Computed values

CsPu(SO4)2 in P-1
functional: r2SCAN
electron band mass: 30.00 mₑ

Sr3O2(PO4) in Cmc2_1
functional: r2SCAN
electron DOS effective mass: 9.8 mₑ
conduction band effective density of states Nc at room temperature: 7.7e+20 cm^-3
E(next same-spin CB) − E(lowest CB): 0.00 eV
hole effective mass: 3.0 mₑ
m*_DOS,h: 7.8 mₑ
effective density of states for holes at room temperature: 5.4e+20 cm^-3